DFT results

compound, space group, functional, result
rhombohedral CHfNZr, R3m, DFT (r2SCAN), shear modulus 189 GPa; Young's modulus 455 GPa; Poisson ratio 0.20; density 9.97 g/cm³; hydrostatic bulk modulus 255 GPa; universal anisotropy index 0.03
orthorhombic PdSb2Sr, Cmcm, r2SCAN+rVV10, elastic constant (C44) 18.4 GPa; elastic constant (C55) 15.8 GPa; elastic constant (C66) 28.4 GPa
Y3Rh2Ga9, Immm, DFT (r2SCAN), mean interband ε2 from 800 to 2500 nm 28
tetragonal Ba5Zn3, P4/mmm, r2SCAN+rVV10, reflectance (450 nm) 52 %; reflectance (550 nm) 54 %; reflectance (633 nm) 56 %; reflectance (650 nm) 59 %
rhombohedral AcI6K2Rb, R3, r2SCAN+rVV10, mean Bader basin volume (Rb) 30.2 Å³; mean Bader basin volume (K) 23.1 Å³; mean Bader basin volume (Ac) 27.4 Å³; mean Bader basin volume (I) 60.6 Å³
rhombohedral AuIn3S8Sn2, R3m, DFT (r2SCAN), reflectance (450 nm) 29 %; reflectance (550 nm) 25 %; reflectance (633 nm) 29 %; reflectance (650 nm) 29 %
tetragonal CuLaTe2, P-421m, r2SCAN+rVV10, mean Bader basin volume (Cu) 19.5 Å³; mean Bader basin volume (La) 23.3 Å³; mean Bader basin volume (Te) 42.4 Å³
C10H8I3N2Sb, P-1, r2SCAN+rVV10, elastic constant (C11) 22.6 GPa; elastic constant (C12) 25.5 GPa; elastic constant (C13) 5.6 GPa; elastic constant (C22) 59.3 GPa; elastic constant (C23) 4.9 GPa; elastic constant (C33) 18.4 GPa
orthorhombic B2Ir2Sm, Fddd, DFT (r2SCAN), volume 15 Å³/atom
rhombohedral LiMnPa2Se6, R3, r2SCAN+rVV10, "sizes of spin moments (with spin-orbit coupling, Mn) 4.33 μB"
trigonal AlF6InV, P312, r2SCAN+U shifted to the HSE06 gap, onset of direct absorption at 1 per μm 3.64 eV; computed onset above band gap 0.40 eV; onset of direct absorption at 10 per μm 5.46 eV; direct absorption at 589 nm 0.00 per μm; efficiency of an ideal solar cell 0.5 μm thick by direct absorption 0.8 %
monoclinic BaBi2In3, C2/m, r2SCAN+rVV10, formation energy -0.4 eV/atom
tetragonal Au3Fe, P4/mmm, DFT (r2SCAN), "sizes of spin moments (with spin-orbit coupling, Fe) 3.28 μB"
rhombohedral N8Na3Pa3U, R-3m, DFT (r2SCAN), "electrons per atom (filled shells, Pa 6d) 2.0; band centre from the valence band top (filled shells, Pa 6d) -2.43 eV; electrons per atom (filled shells, Pa 5f) 1.6; band centre from the valence band top (filled shells, Pa 5f) -1.14 eV; electrons per atom (filled shells, U 6d) 2.0; band centre from the valence band top (filled shells, U 6d) -2.60 eV"
triclinic Br8CsPuSn2, P-1, r2SCAN+rVV10, nearest neighbours (Sn–Br) 2.68 Å; nearest neighbours (Pu–Br) 2.84 Å; nearest neighbours (Cs–Br) 3.49 Å
triclinic C14H15N3OS2, P-1, r2SCAN+rVV10, "electrons per atom (filled shells, C 2p) 2.7; band centre from the valence band top (filled shells, C 2p) -5.26 eV; electrons per atom (filled shells, H 1s) 0.7; band centre from the valence band top (filled shells, H 1s) -5.69 eV; electrons per atom (filled shells, O 2p) 4.6; band centre from the valence band top (filled shells, O 2p) -3.39 eV"
Ba2InGe3, Cm, DFT (r2SCAN), nearest neighbours (Ge–Ge) 2.56 Å; nearest neighbours (In–Ge) 2.69 Å; nearest neighbours (Ba–Ge) 3.30 Å
monoclinic C8H4N4S2, P21/c, r2SCAN+SOC, valence spin splitting 0.00 meV; valence spin splitting coefficient α 0.00 eV Å; conduction spin splitting 0.00 meV; conduction spin splitting coefficient α 0.00 eV Å
hexagonal GaMg4Rh2Si, P-6m2, DFT (r2SCAN), states at the Fermi level 0.42 per eV per atom
rhombohedral Cl6KNa2Tl, R3, r2SCAN+rVV10, electron mass (in the ab plane) 1.6 m_e; electron mass (along c) 1.8 m_e
monoclinic Ga3N3Ti4Y2, C2/c, DFT (r2SCAN), nearest neighbours (Ti–N) 2.07 Å; nearest neighbours (Y–N) 2.40 Å; nearest neighbours (Ga–Ga) 2.73 Å
monoclinic ordered Na2.5Li0.5MnCO7P, Pm, r2SCAN+U, electron mass (at 28° from the normal to the bc plane) 0.55 m_e; electron mass (along [10−1]) 0.60 m_e; electron mass (along b) 0.61 m_e
PrRu2P2, I4/mmm, DFT (r2SCAN), states at the Fermi level per eV per atom of its element (Pr 5d) 0.50; states at the Fermi level per eV per atom of its element (Ru 4d) 0.39; states at the Fermi level per eV per atom of its element (P 3p) 0.20
TaMoGa, I4mm, DFT (r2SCAN), plasma frequency 2.86 eV; rms Fermi velocity 3.99 ×10⁵ m/s; resistivity times mean free path 26.5 ×10⁻¹⁶ Ω m²; lowest plasma frequency 2.65 eV; highest plasma frequency 3.26 eV; resistivity times mean free path along best axis 20.5 ×10⁻¹⁶ Ω m²
ScAuAl2, P4/mmm, DFT (r2SCAN), plasma frequency 5.80 eV; rms Fermi velocity 8.12 ×10⁵ m/s; resistivity times mean free path 12.2 ×10⁻¹⁶ Ω m²; lowest plasma frequency 5.77 eV; highest plasma frequency 5.87 eV; resistivity times mean free path along best axis 11.6 ×10⁻¹⁶ Ω m²
rhombohedral Cu15Rh2Sr2, R-3m, DFT (r2SCAN), mean Bader charge (Sr) 1.34 e; mean Bader charge (Rh) -0.39 e; mean Bader charge (Cu) -0.13 e
trigonal As2BeNa2Sn, P3m1, r2SCAN shifted to the HSE06 gap, refractive index at 589 nm (across c) 4.16; refractive index at 589 nm (along c) 3.38
Ba9La3Mg5Nb7O36, Pmm2, r2SCAN shifted to the HSE06 gap, refractive index at 589 nm (along a) 2.18; refractive index at 589 nm (along b) 2.14; refractive index at 589 nm (along c) 2.16
tetragonal MnPdPtZn, I-4m2, DFT (r2SCAN), volume 14 Å³/atom
tetragonal Au2Se2Sr, I41/amd, r2SCAN+rVV10, hole mass (in the ab plane) 0.43 m_e; hole mass (along c) 2.2 m_e
cubic LiRhSnZn, F-43m, DFT (r2SCAN), permittivity at 633 nm (ε1) -0.55; permittivity at 633 nm (ε2) 6.7
monoclinic Nb9O25P, C2, DFT (r2SCAN), formation energy -2.9 eV/atom